Calculated properties

Task: estimate the PBEsol result for the band of the O-H stretch of weakly hydrogen-bonded OH bonded to two Al (2 modes per cell) at the reacting site after the step O-H* + SiCl4 → O-SiCl3* + HCl on hydroxylated α-Al2O3(0001), with 15.3 bridging OH per nm² (1.4 nm² cell) (remark: the product may have lower forms).
Answer: mean length of the bonds involved in the stretch 0.972 Å

Task: estimate the rev-vdW-DF2 result for the band of the O-H stretch of OH bonded to Si (2 modes per cell) at the reacting site before the step Hf-O-H* + HfCl4 → Hf-O-HfCl3* + HCl (earlier: HfCl4 binds at O-H and loses Cl as HCl, then H2O replaces the grafted group's Cl with OH, releasing HCl (three times)) on α-cristobalite SiO2(101) surface with 4.9 single silanol groups per nm² (1.6 nm² per periodic cell).
Answer: mean length of the bonds involved in the stretch 0.975 Å